r²SCAN run on HfSc2Zn3 (P4/mmm) finished: second-order elastic constant C33 = 126.1 GPa, second-order elastic constant C44 = 80.77 GPa, isotropic Poisson ratio (VRH) = 0.279, aggregate compressional wave velocity VP = 4.755 km s⁻¹, isotropic aggregate VS = 2.634 km s⁻¹, Debye temperature from elastic wave velocities = 332.4 K
HSE run on Ga2AlN2P (P3m1), at 5 GPa finished: theoretical Eg = 0.00 eV
HSE run on PbFe2Cl6 (P-31m) finished: magnetization M = 0.89 μ_B/atom
SOGGA11 run on Cu2WSe5 (C2/m) (remark: doubtful: it includes the strain energy of another functional's geometry) finished: formation energy = 0.06 eV/atom
HSE run on Rb3TcO4 (I-42m), +2% uniaxial strain along [100], other dimensions held finished: avg. NN distance rNN = 2.189 Å, shortest Rb–neighbor distance in the first coordination shell = 2.789 Å, first-shell Rb bond distance (max.) = 2.950 Å
r²SCAN run on Be3HgZn3Te7 (R3m) finished: reciprocal of the direction-averaged inverse hole effective mass = 0.384 m0
HSE run on CsBrF6 (R-3m), -1.5% uniaxial strain along [0001] finished: me* = 1.85 m0
GGA-PBEsol run on Mg2LaSbO6 (R3) finished: reciprocal of the direction-averaged inverse hole effective mass = 2.330 m0, G_Hill = 62.50 GPa, isotropic Young's modulus in the Voigt–Reuss–Hill (VRH) scheme = 160.1 GPa, second-order elastic constant C11 = 232.7 GPa, second-order elastic constant C12 = 100.3 GPa
HSEsol run on Au3Sn (Fm-3m) finished: mean density of states in a window of roughly ±0.2 eV centred on EF = 0.202 states/eV per atom
PET-OMat-S (machine-learned potential) run on Cu6Si (P4/mmm) finished: formation energy = 0.04 eV/atom
r²SCAN run on InGe3O6H3 (R3m) finished: cell volume per atom = 14.3 Å³ per atom
GGA-PBEsol run on chalcopyrite AgGaS2, +1.6% biaxial strain in the (110) plane, other dimensions held finished: reciprocal of the direction-averaged inverse hole effective mass = 0.349 m0, half-trace of the in-plane stress tensor (compression negative) = 2.428 GPa
rev-vdW-DF2 run on Li2BeSnSe4 (I-4), at 1.5 GPa (remark: doubtful) finished: me* = 0.30 m0
r²SCAN run on Ag2Sb2MnSe6 (C2/m) finished: theoretical density = 6.240 g cm⁻³, avg. NN distance rNN = 2.705 Å, lattice parameter a = 6.850 Å, b-axis length = 11.73 Å, unit cell dimension c = 7.000 Å, β (conventional cell) = 110.7 degrees
optB86b-vdW run on MnRh2In (P4/mmm), +1% biaxial strain in the (001) plane finished: mean density of states in a window of roughly ±0.2 eV centred on EF = 0.716 states/eV per atom, Fermi-surface average of vF = 2.290 10⁵ m/s, spin polarisation near the Fermi level = 69.47 %, maximum local spin moment = 3.545 μB, E_strained − E_unstrained = 2.087 meV per atom, half-trace of the in-plane stress tensor (compression negative) = 2.103 GPa
EAM (force field) run on Pt (Fm-3m) finished: aggregate compressional wave velocity VP = 4.111 km s⁻¹, isotropic aggregate VS = 1.700 km s⁻¹, Debye temperature from elastic wave velocities = 231.8 K [observed: longitudinal speed of sound = 4075 m/s (fcc), transverse speed of sound = 1730 m/s (293 K), Debye temperature = 229 K (calorimetric, low-temperature limit)]
r²SCAN run on Ga3AlAsBi3 (Pmm2), on the lattice of Ga3AlPBi3 finished: avg. NN distance rNN = 2.630 Å, mean As-site bond distance (CN = 4) = 2.528 Å
GGA-PBEsol run on Ag3Rh3Co6Al4 (Cm) finished: formation energy = -0.14 eV/atom
BLYP run on Ni4AgCu (Amm2) finished: magnetization M = 0.27 μ_B/atom
r²SCAN run on As2S2Se (R-3m), -0.75% biaxial strain in the (0001) plane finished: me* = 0.18 m0
GGA-PBEsol run on Gd2S3-type Y2O3, -3% uniaxial strain along [010], other dimensions held finished: E_strained − E_unstrained = 13.54 meV per atom, uniaxial tensile stress (negative in compression) = -11.51 GPa
HSE06+D3 run on C11H8BrN3O (P-1), at 4 GPa finished: first-shell Br bond distance (max.) = 1.870 Å, dilatation ΔV/V = -17.60 %
PET-OMat-S (machine-learned potential) run on Au5Zn3 (P4/mmm), at 10 GPa finished: cell volume per atom = 15.5 Å³ per atom
GGA-PBEsol run on Mn3Pt5 (P2/m), -1% biaxial strain in the (001) plane finished: cell volume per atom = 14.1 Å³ per atom